HSE06 gives the (010) KAuSe surface [Cmcm] (film 16.3 angstroms in thickness) a surface energy of 0.2 J/m2. r2SCAN predicts that the (11-20) BeZn2SeTe2 surface [P3m1] (film 10.2 angstroms in thickness) has a surface energy of 0.3 J/m2. HSE06 predicts that the (11-20) RbCdInCl6 surface [P312] (film 13.3 angstroms in thickness) has a surface energy of 0.1 J/m2. LDA gives the (001) surface of Rb2MoO2S2 [C2/c] (8.4 Å film) (remark: doubtful: it includes the strain energy of another functional's geometry) a surface energy of 0.2 J/m2. LDA predicts that the (110) surface of Ag4Al [I4/m] (4.5 Å film) has a surface energy of 1.6 J/m2. HSE06 gives the (100) Nb5Bi surface [Cmmm] (film 9.2 angstroms in thickness) (remark: doubtful: it includes the strain energy of another functional's geometry) a surface energy of 1.9 J/m2. EAM (force field) predicts that the (110) surface of FeNi5 [P4/mmm] (6.9 Å film) has a surface energy of 1.8 J/m2. PET-MAD-S 1.6 (machine-learned potential) predicts that the (110) surface of YScPd2 [P4/mmm] (7.1 Å film) has a surface energy of 1.1 J/m2.